Calculated properties

free-standing (001) slab of polar orthorhombic (Pca21) HfO2 with 6 cation layers, c-axis polarization, 1×2 cell (52 Å²) containing 1 O vacancy and 1 Be in place of Hf, the dopants in the outermost cation plane on the P+ side, with 2 OH⁻ adsorbed on P+ and 2 H⁺ on P− / r²SCAN on r²SCAN+rVV10 geometries (remark: not checked against measurements; includes a lasting rearrangement of the host) / solution energy (taking up wurtzite BeO and giving off monoclinic HfO2) 0.792 eV per Be